At the vdW-DF-cx level, Sc3Cu2Zn (P4/mmm) shows a density of states N(E) averaged over approximately E_F ± 0.4 eV of 0.847 states/eV per atom.